DFT results

HZO (HfZrO4) (space group Pc), Ta_Hf–Va_Hf, an ordered alloy by hybrid DFT (HSE06) (remark: the host may rearrange around Ta_Hf–v_Hf(0)) => transition level above valence band (0/-1) 1.75 eV, transition level below conduction band (0/-1) 3.84 eV